Calculated properties

Crystal	Space group	System	Method	Remark	Result
RuNiCu8Al2	#156	-	r2SCAN+SOC	-	density of states within about 0.4 eV of the Fermi energy 0.530 states/eV per atom
Ba4BiP	#123	neutral bismuth-on-barium antisite defect, relative to the pure elements, supercell of 24 atoms	r2SCAN+rVV10	-	defect formation energy 0.38 eV
Pd5Pt3Te12	#6	-	DFT-r2SCAN	doubtful: it includes the strain energy of another functional's geometry	ΔE_mix vs. R-3m Pt2Te3 and R-3m Pd2Te3 11.10 meV atom⁻¹
Ca2Cu2PAs	P-6m2	(11-20) surface, 6.1 Å film	optB86b-vdW	-	computed lowest direct bandgap 0.393 eV
(010) Nb5Al surface	#65	13.6 Å thin film	DFT-r2SCAN	-	density of states within about 0.2 eV of the Fermi energy 0.951 states/eV per atom
(110) Ti4WRu3 surface	#123	6.5 Å thin film	DFT-HSE06	-	density of states within about 0.2 eV of the Fermi energy 0.634 states/eV per atom
CsRbAs3	Fmmm	-	HSE12	-	mh* (harmonic average over directions) 0.552 m0
Sc2Co3Pt	#166	neutral oxygen interstitial, 24-site supercell	DFT-PBEsol	-	maximum host-atom displacement 0.299 angstrom